[r2SCAN meta-GGA] Σ17(223) grain boundary in Cu with substitutional S at the loose site: GB segregation energy E_seg per defect = -0.27 eV, GB energy = 0.55 J/m2, grain boundary expansion = 0.782 angstrom, RA product = 0.51 fΩ m²
[r2SCAN (on a learned potential's structure, mesh ang: 32)] Σ5(310) Mo grain boundary with S at interstitial sites 1 and 3: GB segregation energy E_seg per defect = -2.41 eV